r2SCAN meta-GGA predicts that La-doped wurtzite Ga0.75Sc0.25N with La on 8.33% of cation sites (stress-free, one Ga32Sc12La4N48 SQS, homogeneous ferroelectric reversal along the path through the layered-hexagonal nonpolar reference) (remark: not checked against measurements) has a ferroelectric switching energy barrier of 264.6 meV per formula unit, an energy difference between the reversed and initial states at fixed dopant positions of 11.9 meV per formula unit and a P_s along c (ΔP/2) of 113.0 μC/cm2.
DFT-LDA predicts that Pca2₁ ZrO2 with 3.12% Mg on cation sites, compensated by vacancies on 1.56% of O sites ((111) thin film, 0% epitaxial strain, one Zr31MgO63 SQS supercell, lowest unconstrained path found for ferroelectric switching of 32 f.u.) (remark: not checked against measurements; its saddle is one of uniform reversal) has a ferroelectric switching energy barrier of 22.9 meV per formula unit.
r2SCAN+rVV10 gives Sc-doped wurtzite GaN with Sc on 25% of cation sites ((0001) thin film, +1% epitaxial strain, one Ga36Sc12N48 SQS supercell, lowest unconstrained path found for ferroelectric switching of 48 f.u.) (remark: not checked against measurements) a ferroelectric switching energy barrier of 91.2 meV per formula unit.
DFT (PBEsol) gives wurtzite AlN with Zn on 8.33% of the cation sites and Si on 8.33% of the cation sites ((0001) film at -3% biaxial strain, one quasi-random Al40Zn4Si4N48 cell, lowest unconstrained path found for polarization reversal in 48 formula units) (remark: not checked against measurements) a ferroelectric switching energy barrier of 95.8 meV per formula unit.
DFT-LDA gives Pca2₁ ZrO2 with 3.12% Ba on cation sites, compensated by vacancies on 1.56% of O sites (-1% biaxially strained (111) film, disorder represented by a single Zr31BaO63 SQS, concerted polarization flip, polar and spacer layers exchanging roles) (remark: not checked against measurements) a ferroelectric switching energy barrier of 50.3 meV per formula unit, an energy difference between the reversed and initial states at fixed dopant positions of 37.8 meV per formula unit and a P_s along c (ΔP/2) of 52.6 μC/cm2.
DFT-LDA gives the polar Pca2₁ phase of Hf0.5Zr0.5O2 doped with N on 3.12% of anion sites and compensated by vacancies on 1.56% of O sites (unstressed, one Hf16Zr16O61N2 SQS, uniform polarization inversion, SA-type oxygen displacement across the cation planes, Pbcm structure on the path) (remark: not checked against measurements) a ferroelectric switching energy barrier of 161.3 meV per formula unit, an energy difference between the reversed and initial states at fixed dopant positions of 16.8 meV per formula unit and a P_s along c (ΔP/2) of 67.1 μC/cm2.
HSE06 on r2SCAN+rVV10 geometries gives Gd-doped wurtzite Al0.67Sc0.33N with Gd on 8.33% of cation sites (zero pressure, single Al28Sc16Gd4N48 SQS realization, lowest switching path found with all atoms free to move independently, 48 f.u.) (remark: not checked against measurements) a ferroelectric switching energy barrier of 60.0 meV per formula unit.
DFT (PBEsol) predicts that Hf0.5Zr0.5O2:(Ga,F) in the polar Pca2₁ phase, 3.12% cation-site Ga and 1.56% anion-site F (fully relaxed at zero stress, one Zr16Hf15GaO63F special quasirandom structure, uniform switching path that exchanges the polar and spacer layers) (remark: not checked against measurements; another path to the same state is lower) has a ferroelectric switching energy barrier of 92.6 meV per formula unit.
HSE06 on r2SCAN+rVV10 geometries gives La-doped wurtzite GaN with La on 16.7% of cation sites ((0001) thin film, +2% epitaxial strain, one Ga40La8N48 SQS supercell, lowest unconstrained path found for ferroelectric switching of 48 f.u.) (remark: not checked against measurements) a ferroelectric switching energy barrier of 55.6 meV per formula unit.
HSE06 on r2SCAN+rVV10 geometries gives Pca2₁ Hf0.5Zr0.5O2 with 3.12% Ca on cation sites, compensated by vacancies on 1.56% of O sites ((111) thin film, -3% epitaxial strain, one Zr16Hf15CaO63 SQS supercell, lowest unconstrained path found for ferroelectric switching of 32 f.u.) (remark: not checked against measurements) a ferroelectric switching energy barrier of 25.8 meV per formula unit.
DFT (PBEsol) gives polar orthorhombic (Pca21) ZrO2 with Ce on 12.5% of the cation sites (stress-free, one quasi-random Zr28Ce4O64 cell, lowest unconstrained path found for polarization reversal in 32 formula units) (remark: not checked against measurements) a ferroelectric switching energy barrier of 19.9 meV per formula unit.
r2SCAN+rVV10 gives wurtzite AlN with Sc on 41.7% of the cation sites ((0001) film at -2% biaxial strain, one quasi-random Al28Sc20N48 cell, lowest unconstrained path found for polarization reversal in 48 formula units) (remark: not checked against measurements) a ferroelectric switching energy barrier of 68.3 meV per formula unit.
r2SCAN meta-GGA gives polar orthorhombic (Pca2_1) ZrO2, Ce on 12.5% of cation sites, dopants filling adjacent cation planes in turn, planes normal to the polar phase's c axis (uniform P → −P switching, polar ↔ spacer layer conversion, unstressed Zr28Ce4O64 cell) (remark: not checked against measurements) a ferroelectric switching energy barrier of 17.6 meV per formula unit, an energy difference between the reversed and initial states at fixed dopant positions of 0.0 meV per formula unit and a P_s along c (ΔP/2) of 44.7 μC/cm2.
DFT-LDA gives wurtzite AlN with Mg on 8.33% of the cation sites and Ti on 8.33% of the cation sites ((0001) film at -3% biaxial strain, one quasi-random Al40Mg4Ti4N48 cell, lowest unconstrained path found for polarization reversal in 48 formula units) (remark: not checked against measurements) a ferroelectric switching energy barrier of 93.3 meV per formula unit.
DFT (PBEsol) predicts that polar orthorhombic (Pca21) Hf0.5Zr0.5O2 with Ti on 6.25% of the cation sites ((111) film at -3% biaxial strain, one quasi-random Hf15Zr15Ti2O64 cell, uniform polarization reversal through the tetragonal structure) (remark: not checked against measurements) has a ferroelectric switching energy barrier of 28.4 meV per formula unit, an energy difference between the reversed and initial states at fixed dopant positions of -2.2 meV per formula unit and a P_s along c (ΔP/2) of 60.1 μC/cm2.
HSE06 on r2SCAN+rVV10 geometries gives polar orthorhombic (Pca21) HfO2 with Mo on 6.25% of the cation sites and compensating vacancies on 3.12% of the cation sites (stress-free, one quasi-random Hf29Mo2O64 cell, uniform polarization reversal with the polar and spacer layers swapping roles) (remark: not checked against measurements; may be too low, as this method's own top may lie elsewhere; another path to the same state is lower) a ferroelectric switching energy barrier of 32.5 meV per formula unit.
r2SCAN+rVV10 predicts that polar Pca2₁ Hf0.5Zr0.5O2 with cation-site fractions of 3.12% Sc and 3.12% Ta (zero pressure, single Hf15Zr15ScTaO64 SQS realization, lowest switching path found with all atoms free to move independently, 32 f.u.) (remark: not checked against measurements) has a ferroelectric switching energy barrier of 57.1 meV per formula unit.
r2SCAN+rVV10 gives Pca2₁ ZrO2 with 18.8% Fe on cation sites, compensated by vacancies on 4.69% of O sites (σ = 0, Zr26Fe6O61 SQS (one configuration), homogeneous P reversal through P4_2/nmc) (remark: not checked against measurements; includes an atom's hop to another site; probably an upper bound; an electronic state is unsure) a ferroelectric switching energy barrier of 16.3 meV per formula unit.
HSE06 on r2SCAN+rVV10 geometries predicts that Al,Y-codoped polar orthorhombic (Pca2_1) ZrO2 with Al on 3.12% and Y on 3.12% of the cation sites and compensating vacancies on 1.56% of the O sites (σ = 0, Zr30AlYO63 SQS (one configuration), homogeneous P reversal through P4_2/nmc) (remark: not checked against measurements) has a ferroelectric switching energy barrier of 22.9 meV per formula unit.
r2SCAN meta-GGA predicts that Y-doped wurtzite Al0.75Sc0.25N with Y on 16.7% of cation sites ((0001) thin film, 0% epitaxial strain, one Al28Sc12Y8N48 SQS supercell, lowest unconstrained path found for ferroelectric switching of 48 f.u.) (remark: not checked against measurements) has a ferroelectric switching energy barrier of 47.2 meV per formula unit.
DFT (PBEsol) gives polar Pca2₁ ZrO2 with cation-site fractions of 6.25% In and 6.25% Nb (unstressed, one Zr28In2Nb2O64 SQS, uniform polarization inversion, SA-type oxygen displacement across the cation planes, Pbcm structure on the path) (remark: not checked against measurements) a ferroelectric switching energy barrier of 127.8 meV per formula unit, an energy difference between the reversed and initial states at fixed dopant positions of 1.3 meV per formula unit and a P_s along c (ΔP/2) of 66.6 μC/cm2.
DFT-LDA gives Mg-Ti co-doped wurtzite GaN with 4.17% Mg and 4.17% Ti on the cation sites (stress-free, one Ga44Mg2Ti2N48 SQS, homogeneous ferroelectric reversal along the path through the layered-hexagonal nonpolar reference) (remark: not checked against measurements) a ferroelectric switching energy barrier of 417.4 meV per formula unit, an energy difference between the reversed and initial states at fixed dopant positions of 0.8 meV per formula unit and a P_s along c (ΔP/2) of 135.1 μC/cm2.
DFT (PBEsol) gives Zn-Si co-doped wurtzite AlN with 8.33% Zn and 8.33% Si on the cation sites (zero pressure, single Al40Zn4Si4N48 SQS realization, lowest switching path found with all atoms free to move independently, 48 f.u.) (remark: not checked against measurements) a ferroelectric switching energy barrier of 86.8 meV per formula unit.
HSE06 on r2SCAN+rVV10 geometries predicts that wurtzite GaN with Mg on 8.33% of the cation sites and Ti on 8.33% of the cation sites (stress-free, one quasi-random Ga40Mg4Ti4N48 cell, uniform polarization reversal through the layered hexagonal structure) (remark: not checked against measurements) has a ferroelectric switching energy barrier of 356.9 meV per formula unit.
HSE06 on r2SCAN+rVV10 geometries gives polar orthorhombic (Pca21) ZrO2 with Ti on 6.25% of the cation sites ((001) thin film, -2% epitaxial strain, one Zr30Ti2O64 SQS supercell, lowest unconstrained path found for ferroelectric switching of 32 f.u.) (remark: not checked against measurements; the path passes a structure below both polar states) a ferroelectric switching energy barrier of 31.5 meV per formula unit.
DFT-LDA gives wurtzite AlN with Lu on 8.33% of the cation sites (stress-free, one quasi-random Al44Lu4N48 cell, lowest unconstrained path found for polarization reversal in 48 formula units) (remark: not checked against measurements) a ferroelectric switching energy barrier of 78.4 meV per formula unit.
HSE06 on r2SCAN+rVV10 geometries gives Y-doped wurtzite Ga0.75Sc0.25N with Y on 12.5% of cation sites (zero pressure, single Ga30Sc12Y6N48 SQS realization, lowest switching path found with all atoms free to move independently, 48 f.u.) (remark: not checked against measurements) a ferroelectric switching energy barrier of 63.4 meV per formula unit.
HSE06 on r2SCAN+rVV10 geometries predicts that polar o-phase (Pca21) Hf0.75Zr0.25O2 containing uncompensated O vacancies at a site concentration of 3.12% (σ = 0, Hf24Zr8O62 SQS (one configuration), homogeneous P reversal through P4_2/nmc) (remark: not checked against measurements) has a ferroelectric switching energy barrier of 65.0 meV per formula unit.
DFT-LDA predicts that Pca2₁ ZrO2 with 6.25% Sc on cation sites, compensated by vacancies on 1.56% of O sites (unstressed, one Zr30Sc2O63 SQS, uniform polarization inversion, SA-type oxygen displacement across the cation planes, Pbcm structure on the path) (remark: not checked against measurements) has a ferroelectric switching energy barrier of 133.3 meV per formula unit, an energy difference between the reversed and initial states at fixed dopant positions of 1.5 meV per formula unit and a P_s along c (ΔP/2) of 66.4 μC/cm2.
DFT-LDA gives wurtzite AlN with Mg on 4.17% of the cation sites and Zr on 4.17% of the cation sites (stress-free, one quasi-random Al44Mg2Zr2N48 cell, uniform polarization reversal through the layered hexagonal structure) (remark: not checked against measurements) a ferroelectric switching energy barrier of 156.4 meV per formula unit, an energy difference between the reversed and initial states at fixed dopant positions of 2.3 meV per formula unit and a P_s along c (ΔP/2) of 130.8 μC/cm2.
DFT (PBEsol) predicts that wurtzite AlN with Sc on 37.5% of the cation sites (stress-free, one quasi-random Al30Sc18N48 cell, lowest unconstrained path found for polarization reversal in 48 formula units) (remark: not checked against measurements; its saddle is one of uniform reversal) has a ferroelectric switching energy barrier of 30.8 meV per formula unit.
HSE06 on r2SCAN+rVV10 geometries gives Pca2₁ ZrO2 with 6.25% Y on cation sites, compensated by vacancies on 1.56% of O sites ((111) thin film, +1% epitaxial strain, one Zr30Y2O63 SQS supercell, lowest unconstrained path found for ferroelectric switching of 32 f.u.) (remark: not checked against measurements) a ferroelectric switching energy barrier of 19.2 meV per formula unit.